Computed values

Calculations on the (010) surface of AgIn2Te3I (Cm) (11.1 Å film) with sX-LDA (remark: doubtful: it includes the strain energy of another functional's geometry) yield a surface energy of 0.42 J/m².
With r2SCAN, we obtain for the (010) surface of Y8ZnAl2 (C2/m) (7.6 Å film) a surface energy of 1.10 J/m².
Calculations on intermetallic MgHfZrPd(110) surface (P4mm) (6.9 Å film) with r2SCAN+SOC (remark: doubtful: it includes the strain energy of another functional's geometry) yield a surface energy of 1.67 J/m².
Calculations on intermetallic Fe$_6$Co(110) surface (I4/mmm) (5.9 Å film) with EAM (force field) yield a surface energy of 1.53 J/m².
With rev-vdW-DF2, we obtain for the (11$\bar{2}$0) face of aluminum bismuth sulfide (AlBiS$_2$) (R$\bar{3}$m) (10.5 Å film) (remark: doubtful: it includes the strain energy of another functional's geometry) a surface energy of 0.61 J/m².
Calculations on intermetallic Sc$_3$Zn$_2$Ga(11$\bar{2}$0) surface (P$\bar{3}$m1) (4.7 Å film) with HSE12s (remark: doubtful: it includes the strain energy of another functional's geometry) yield a surface energy of 1.44 J/m².
Calculations on intermetallic La$_5$Ga$_2$(001) surface (C2/c) (8.7 Å film) with PBEsol yield a surface energy of 0.89 J/m².
With HSE06, we obtain for intermetallic Rh$_2$CuAl$_8$(010) surface (C2/m) (20.4 Å film) (remark: doubtful: it includes the strain energy of another functional's geometry) a surface energy of 1.17 J/m².